DFT results

With transition-state theory on r2SCAN+rVV10, we obtain for a Pt adatom on Cu(100) (remark: this method missed its lab check on barriers; the prefactor is assumed, and may be tenfold off) a site-exchange rate per path with a top-layer atom, 25 °C of 0.064 s⁻¹, a site-exchange rate per path with a top-layer atom, 100 °C of 34 s⁻¹, a site-exchange rate per path with a top-layer atom, 250 °C of 45000 s⁻¹ and a site-exchange rate per path with a top-layer atom, 400 °C of 2.4e+06 s⁻¹.
With r2SCAN+rVV10 on r2SCAN geometries, we obtain for La interstitial in a-AlN (ground-state site in each structural model, averaged over models) (remark: not checked against measurements; a learned potential made the glass) a (3+/+) thermodynamic transition level above the valence band edge of 1.13 eV.
With ωB97M(2)//PBE0-D3(BJ), we obtain for the gas-phase reaction Zr(OH)(OMe)3 → Zr(OH)(OMe)2 + OMe (remark: not checked against measurements) an enthalpy of bond dissociation at 298 K of 468.1 kJ mol⁻¹.
With vdW-DF2, we obtain for CF3COOH on an initially clean (110) surface of RuAl (associative (non-dissociative) adsorption at 1.00 nm⁻²) (remark: the same calculation in r2SCAN+rVV10 missed its lab check) a ΔE_ads (negative means binding) of -0.69 eV.
With B3LYP-D4/C-PCM, we obtain for the first intermediate in the aqueous cleavage of the Si-O bond of Si(CH3)(OH)2-OSiH3 (a cluster model of a low-k organosilicate) by two HF (3 further explicit waters, etchant at 1 mol/L, its parts already together, associative path; at this point: adduct) a Si–O distance to the leaving group of 1.834 Å, a length of the new Si-F bond of 1.742 Å and an angle between the newly bound group and the leaving group at the reaction center of 173 degrees.
With r2SCAN+rVV10, we obtain for one Hf atom on free-standing monolayer 1H-WSe2 with one W vacancy (where it lands from above, in a periodic sheet of 80 atoms) a highest occupied eigenvalue aligned to the electrostatic vacuum potential on the atom's side of -5.30 eV and a LUMO energy relative to the vacuum level on the atom's side of -5.03 eV.
With RPBE//rev-vdW-DF2, we obtain for SiCl3F adsorbate on IrSi(011) with Si termination, indexed with axes b < a < c (remark: the same calculation in rev-vdW-DF2 missed its lab check) a binding energy to the surface (negative if bound) of 0.26 eV and a formation energy (gas-phase reference states: HF, SiH4, HCl, H2) of -2.95 eV.
With rev-vdW-DF2, we obtain for the reaction Si(CH3)2(OC(CF3)(CHC(CF3)(O)))* → hfac* + Si(CH3)2* on Ir(111) (hfac: hexafluoroacetylacetonate) a silicon-oxygen distance in the activated complex (bond being broken) of 2.39 Å, a ν_imag of the transition state (magnitude, slab frozen) of 104 cm⁻¹, a q_Bader(ads) at the TS of 0.00 e and an E_ZPE(TS) − E_ZPE(IS) of -0.04 eV.
With transition-state theory on r2SCAN+rVV10, we obtain for tricarbonyl(trimethylenemethane)ruthenium adsorbed on a full inhibitor layer of iodoethane (bound by EtI → C2H4* + I* + ½ H2; 2.5 per nm²), less one molecule per cell, on bare Ru(0001) (1.57 nm² cell, gas at 10 Pa) (remark: not checked against measurements; the inhibitors move aside, over an unknown barrier; with estimated vibrations) a log10 of the equilibrium fractional coverage by the intact molecule at 250 °C, ignoring reactions of 0.0.
With optB88-vdW//rev-vdW-DF2, we obtain for the reaction NH3* → NH2* + H* on Si-terminated ZrSi2(021) (axes c < a < b) (remark: the same calculation in rev-vdW-DF2 missed its lab check) a forward barrier E_a,fwd, referenced to the adsorbed reactant of 0.92 eV and a transition-state energy relative to the gas-phase reactant of -0.04 eV.
Calculations on antipolar orthorhombic (Pbca) ZrO2 with Y on 6.25% of the cation sites and compensating vacancies on 1.56% of the O sites (clamped to the polar phase's (111) plane at -2% biaxial strain, in its own lowest orientation, one quasi-random Zr30Y2O63 cell) with PBEsol (remark: not checked against measurements) yield a smallest of the three pseudocubic lattice parameters of 5.005 Å, an intermediate-length cell edge in the pseudocubic setting of 5.067 Å and a largest pseudocubic lattice parameter of 5.219 Å.
With PBEsol, we obtain for an Au adatom on Ti(0001) (remark: the program warned about an electronic state) a minimum adatom–Ti distance in the ground-state adsorption geometry of 2.60 Å, a height above the topmost atom of the clean surface at the most stable adsorption site of 1.90 Å and an absolute Hirshfeld spin moment of the adatom at its most stable site of 0.01 μ_B.
Calculations on Co diffusing by the vacancy mechanism in tantalum hemicarbide (Ta2C) in P-3m1 (substitutional on the Ta site, paired with a Ta vacancy, chemical potentials limited by the elemental phases or spontaneous vacancy formation, competing compounds neglected) with PBEsol on r2SCAN geometries (remark: the same calculation in r2SCAN missed its lab check; diffusion in real samples may be far faster) yield a Q with thermal equilibrium vacancies (Ta-rich limit) of 7.96 eV and a Q with thermal equilibrium vacancies (C-rich limit) of 6.96 eV.
Calculations on S on the O site in ordered Hf0.5Zr0.5O2 in Pc (polar orthorhombic phase, Hf and Zr in alternate (001) planes, charge 0, on the O site with 2 Hf at 2.04 to 2.14 Å and 1 Zr at 2.17 Å, atom: Zr with 6 O at 2.03 to 2.34 Å and 1 S at 2.50 Å, 2.5 Å from the defect) with HSE06 ΔSCF on r2SCAN geometries (remark: such values missed their lab check, which had only other elements) yield a Zr 3d core-level shift relative to the perfect crystal of -0.40 eV.
With ωB97X-D3(BJ), we obtain for gaseous SeEt2⁻ (doublet, in loosely held pieces, anion of: diethylselenium) (remark: the ion is at best metastable) a Hirshfeld charge of the selenium atom of -0.64 e and a Se Hirshfeld spin population of 0.00.
With r2SCAN-D4/SMD//B3LYP-D4 with no outer waters, we obtain for the reaction [CrO3(OH)]⁻ + HF ⇌ [CrO3F]⁻ + H2O in aqueous solution (remark: not checked against measurements, and ωB97M-V/SMD's mean absolute error on binding constants is 8.1 log units) a logarithmic equilibrium constant log K at 25 °C of 5.6.